Q: What does strained cells' levels (r2SCAN, without spin-orbit coupling) give for ordered Mg₀.₂₅Zn₀.₇₅Te in I4̄2m (temperature: 300, bands: hse06, carriers: electrons, doping: 18)?
A: The deformation potential Ξ of the conduction band is 5.6 eV.

Q: What does strained cells' levels (r2SCAN, without spin-orbit coupling) give for BiGeTe₃ in P3̄1m (temperature: 600, bands: hse06, carriers: electrons, doping: 19)?
A: The deformation potential Ξ of the conduction band is 3.9 eV.

Task: estimate the strained cells' levels (r2SCAN, without spin-orbit coupling) result for trigonal Te.
Answer: deformation potential Ξ of the conduction band 1.2 eV

Task: estimate the strained cells' levels (r2SCAN, without spin-orbit coupling) result for rhombohedral Lu₆MoO₁₂ (temperature: 900, bands: hse06, carriers: electrons, doping: 19).
Answer: deformation potential Ξ of the conduction band 1.1 eV